According to HSE06+D3(BJ), an isolated sheet of monoclinic In3Ga3STe5 in Cm, monoclinic (2L) (remark: doubtful) has an electron affinity (EA) of 3.8 eV.

According to HISS, tetragonal Ru2CoCuAl2(110) surface in P4/mmm, tetragonal (thickness t = 8.2 Å) (remark: doubtful: it includes the strain energy of another functional's geometry) has a specific surface energy of 2.1 J m⁻².

According to r2SCAN, a neutral nitrogen vacancy (site 6 of 6) in trigonal ScAl2N3 in P3m1, trigonal (supercell of 48 atoms) (remark: doubtful: the moment doesn't fit the electron count, so bands are partly filled on this k-mesh) has a M_tot per cell of 0.625 μB and a largest local magnetic moment (spin contribution) of 0.027 μB.

According to HSE06+D3(BJ), a neutral In vacancy (site 5 of 6) in In3GaSe2S2 in P3m1 (48-atom cell, from the pure elements) (remark: doubtful: it includes the strain energy of another functional's geometry) has an E_f of 3.9 eV.